First-principles data

formula & space group & system & theory & remark & result \\
\hline
PbGeC2 & P-4m2 & -2% uniaxial strain along [110] & DFT-PBE & - & lowest zone-center optical phonon frequency (negative if imaginary) 126.1 cm-1 \\
Pt3TeSSe4 & - & sheet, +0.8% uniaxial strain along a shortest lattice vector & SCAN & - & calculated band gap E$_g$ 1.37 eV \\
CuBiCl$_4$ & C2/m & - & PBE+D3(BJ) & - & unit-cell parameter a 11.92 Å; unit-cell edge length b 3.833 Å; unit cell dimension c 6.705 Å; ρ$_{calc}$ 4.524 g/cm³; average nearest-neighbor distance 2.625 Å; β (conventional cell) 96.78 deg \\
BaSnO3 & Imma & started as Pnma & DFT-PBE & doubtful: it includes the strain energy of another functional's geometry & E$_f$ -2.19 eV/atom \\
Co11Pd3 & P3m1 & - & DFT-PBEsol & - & volume per atom 11.5 Å3/atom \\
Li$_2$Mn$_3$SbO$_8$ & P31c & - & PBE+U & - & volume per atom 10.9 Å3/atom \\
SnFeGe & Ima2 & spins alternating (110) planes & DFT-PBE & - & electronic density of states near the Fermi level (within about 0.4 eV) 0.837 states/eV per atom; maximum local spin moment 1.314 μ_B \\
Pb$_2$InNbO$_6$ & Pmm2 & - & DFT-PBE & doubtful: it includes the strain energy of another functional's geometry & E$_f$ -1.76 eV/atom \\